DFT results

Crystal, Case, Functional, Remark, ⁷¹Ga C_Q [MHz]
low-density non-crystalline InGaZnO4 (mass density 5.53 g/cm³), "Ga atom (bonded to 4 O; 3.05 Å from the defect) at an O vacancy holding one H (charge -1; as H on metal; the missing O was bonded to 1 Ga and 2 Zn; nearest metals Ga at 1.8 Å, Zn at 2.1 Å, Zn at 2.6 Å, In at 2.9 Å and Ga at 3.1 Å)", LAK on r2SCAN geometries, "such values missed their lab check; a learned potential made the glass; the structure isn't a minimum in HSE06; it may ionize in a larger cell; metals trap two of the electrons, and in HSE06 such forms are almost never as stable as charge +1; includes a lasting rearrangement of the glass", -12.8